Crystal & Case & Method & Remark & ¹⁴N isotropic hyperfine coupling constant [MHz] & Dipolar hyperfine coupling T of ¹⁴N (A∥ = A_iso + 2T) [MHz] \\
\hline
wurtzite aluminum nitride & W on the Al site, charge 0, spin 3/2, about Cs symmetry, nucleus: N with 3 Al at 1.87 to 1.89 Å and 1 W at 2.00 Å, 2.0 Å from the atom with the most spin, mean of 2 alike & r²SCAN on HSE06 geometries & the ground state is unsure; in a test radical the isotropic part was over 25% off the all-electron value & 2.01 & 1.25 \\